Simulation summary

Mg5Rh6Sb (space group Immm) by r2SCAN meta-GGA -> density 7.95 g cm⁻³, E_compound − E_competing phases -14 meV atom⁻¹, E_coh 4.25 eV atom⁻¹, density of states at the Fermi energy 0.30 per eV per atom
rhombohedral Br4CuInXe (space group R3c) by r2SCAN+rVV10 -> density 4.27 g cm⁻³, E_compound − E_competing phases 54 meV atom⁻¹, E_coh 2.46 eV atom⁻¹
monoclinic Cu4MgO3 (space group P21/m) by r2SCAN meta-GGA -> density 6.53 g cm⁻³, E_compound − E_competing phases 56 meV atom⁻¹, E_coh 4.30 eV atom⁻¹, density of states at the Fermi energy 0.08 per eV per atom
monoclinic Cu5LaSi (space group C2/m) by r2SCAN meta-GGA -> density 7.32 g cm⁻³, E_compound − E_competing phases 31 meV atom⁻¹, E_coh 4.27 eV atom⁻¹, density of states at the Fermi energy 0.35 per eV per atom
orthorhombic PbSSr3 (space group Cmcm) by r2SCAN meta-GGA -> density 4.69 g cm⁻³, E_compound − E_competing phases 103 meV atom⁻¹, E_coh 3.54 eV atom⁻¹, density of states at the Fermi energy 0.36 per eV per atom
trigonal C3IrZn4 (space group P-3m1) by r2SCAN meta-GGA -> density 7.51 g cm⁻³, E_compound − E_competing phases 91 meV atom⁻¹, E_coh 4.55 eV atom⁻¹, density of states at the Fermi energy 0.19 per eV per atom
monoclinic MnS6SiW (space group Pm) by r2SCAN+rVV10 -> density 4.65 g cm⁻³, E_compound − E_competing phases 41 meV atom⁻¹, E_coh 4.69 eV atom⁻¹
monoclinic MoO5Sb (space group Pc) by r2SCAN+rVV10 -> density 5.63 g cm⁻³, E_compound − E_competing phases 21 meV atom⁻¹, E_coh 5.14 eV atom⁻¹